Simulation summary

[HSE06 on r2SCAN geometries] amorphous InGaZnO4 (cooled at 270 K/ps), O atom (bonded to 3 In and 1 Zn; to 4 In and 1 Zn without the defect; 3.03 Å from the defect) at an O vacancy holding one H (charge -1; as H on metal; the missing O was bonded to 1 In and 3 Zn; nearest metals In at 1.6 Å, In at 1.8 Å, Zn at 2.0 Å, Zn at 3.6 Å and In at 3.9 Å) (remark: such values missed their lab check; a learned potential made the glass; metals trap two of the electrons, and in HSE06 such forms are almost never as stable as charge +1; includes a lasting rearrangement of the glass): ¹⁷O NMR quadrupolar coupling parameter C_Q = 4.18 MHz